Task: estimate the r2SCAN meta-GGA result for RbBS6 (#81).
Answer: magnetic moment per atom 0.00 Bohr magnetons per atom

Q: What does r2SCAN meta-GGA give for Tl6TeO12 (#148)?
A: The magnetic moment per atom is 0.00 Bohr magnetons per atom.

Task: estimate the r2SCAN+rVV10 result for MoSb4 (P4/mcc).
Answer: magnetic moment per atom 0.00 Bohr magnetons per atom

Q: What does r2SCAN meta-GGA give for Au2O(SeO3)2 (#32)?
A: The magnetic moment per atom is 0.00 Bohr magnetons per atom.

Q: What does r2SCAN meta-GGA give for AcBiTe (#129)?
A: The magnetic moment per atom is 0.00 Bohr magnetons per atom.

Task: estimate the r2SCAN meta-GGA result for Nb2N (P63/mmc).
Answer: magnetic moment per atom 0.00 Bohr magnetons per atom

Task: estimate the r2SCAN meta-GGA result for Sr2Sn3Bi3 (R-3m).
Answer: magnetic moment per atom 0.00 Bohr magnetons per atom

Q: What does r2SCAN meta-GGA give for CsTa2HO5 (I41md)?
A: The magnetic moment per atom is 0.00 Bohr magnetons per atom.

Task: estimate the r2SCAN meta-GGA result for TaPdPt2 (#11).
Answer: magnetic moment per atom 0.00 Bohr magnetons per atom

Task: estimate the r2SCAN meta-GGA result for LuIr2BeB (#129).
Answer: magnetic moment per atom 0.00 Bohr magnetons per atom

Task: estimate the r2SCAN+rVV10 result for GeSO4 (Pnma).
Answer: magnetic moment per atom 0.00 Bohr magnetons per atom

Q: What does HSE06 hybrid DFT give for Cd2ZnS3 (Cmc21)?
A: The magnetic moment per atom is 0.00 Bohr magnetons per atom.

Q: What does r2SCAN+rVV10 give for ThSnCl8 (C2)?
A: The magnetic moment per atom is 0.00 Bohr magnetons per atom.

Q: What does r2SCAN meta-GGA give for AgTiO(AsO4) (#14)?
A: The magnetic moment per atom is 0.00 Bohr magnetons per atom.

Q: What does r2SCAN+rVV10 give for SrMgH2F2 (Cmc21)?
A: The magnetic moment per atom is 0.00 Bohr magnetons per atom.

Q: What does r2SCAN+rVV10 give for paraelectric antimony sulfoiodide (#62)?
A: The magnetic moment per atom is 0.00 Bohr magnetons per atom.